Computed values

m-zirconium oxide, Pt at the Zr position, -1 charge state, S = 1/2, symmetry close to C1 | PBEsol on HSE06 geometries (remark: this charge is never the stable one) | total oxygen spin population: 0.35 electrons | total platinum spin population: 0.58 electrons | total zirconium spin population: 0.07 electrons